DFT results

crystal, case, functional, remark, result
a-HfO2 functionalized with OH at 6.7 groups/nm², "O atom (in C9H21O3Ti; bonded to C and Ti, and to Hf of the surface) of the adsorbed product of the step O-H* + Ti(OiPr)4 → O-Ti(OiPr)3* + iPrOH, at a coverage of 0.84/nm²", r2SCAN ΔSCF on r2SCAN+rVV10 geometries, "its lab check passed, but had no case like this; one small patch, and a learned potential made the glass; the product may have lower forms", "core-level O 1s binding energy (from the vacuum level of the adsorbate-free surface, calibrated to one measured line) 535.52 eV; core-level O 1s binding-energy shift (relative to the substrate's own line) 1.18 eV; initial-state part of the O 1s shift (relative to the substrate's own line) 0.67 eV; final-state (screening) part of the O 1s shift (relative to the substrate's own line) 0.51 eV"
"hydroxylated α-cristobalite SiO2(101) (single silanols, 4.9 OH/nm²)", "O atom (bonded to C and In; accepting 2 H bonds from O) of intact adsorbed InMe2(OiPr), at a coverage of 0.61/nm²", HSE06 ΔSCF on r2SCAN+rVV10 geometries, "its lab check passed, but had no case like this; at best metastable, as a reacted form is lower", "core-level O 1s binding energy (from the vacuum level of the adsorbate-free surface, calibrated to one measured line) 536.53 eV; core-level O 1s binding-energy shift (relative to the substrate's own line) -1.42 eV"